Computed values

We ran rev-vdW-DF2//r2SCAN+rVV10 on the etch step (*Si)2(*SiCl)SnCl → the surface without it + SnCl2(g) (SnCl2 leaving, with its neighbour's Cl; Sn in place of the reacting Si atom) on (2×1) Si(100) with one chlorine atom chemisorbed on each atom of the surface dimers (1.18 nm² surface cell) (remark: r2SCAN+rVV10 missed its lab check on barriers; a structure isn't fully relaxed; for the first to leave a perfect terrace; the saddle may be that of another motion) and found that its activation barrier is 3.29 eV and its reverse barrier (from an intermediate) is 0.33 eV.
We ran r2SCAN+rVV10 on the reaction H* + H* → H2(g) (recombinative desorption) at two top atoms that face each other across a trough (Si-H and Ge-H) on H-covered Si(110) (1.25 nm² cell) (remark: this method missed its lab check on barriers) and found that its activation barrier is 2.10 eV and its reverse barrier (from the adsorbed products) is 0.11 eV.
When the etch step (*Ge)2GeI2 + I(g) → (*Ge)GeI3 + *Ge• (I• breaking the Ge-Ge back bond; once the site has reacted with 1 HI) on Ge(111) whose top-layer Ge atoms each carry one H (1.25 nm² surface cell) is calculated with rev-vdW-DF2//r2SCAN+rVV10 (remark: r2SCAN+rVV10 missed its lab check on barriers; its electronic state is in doubt; semilocal DFT tends to lower or remove radicals' barriers), the activation barrier (from the adsorbed state) is 0.18 eV and the reverse barrier is 0.42 eV.
When the etch step CHF3(g) → CHF2 (on 1 O and 1 Ru) + F (on 1 Ru) (CHF3 breaking its C-F bond) on bare RuO2(110) (1.18 nm² cell) is calculated with RPBE//r2SCAN+rVV10 (remark: not checked against measurements; its electronic state is in doubt; r2SCAN+rVV10's magnetism here may be an artefact), the activation barrier (from the adsorbed state) is 1.66 eV, the transition-state energy (relative to the separated reactants) is 1.84 eV, the reverse barrier is 2.64 eV and the overall barrier (largest rise from any state to a later one) is 1.84 eV.